DFT results

compound, symmetry, case, functional, computed VBM–CBM gap [eV]
Cd1 Mg3 O6 Zn2, #156, -2% biaxial strain in the (0001) plane, LDA, 0.64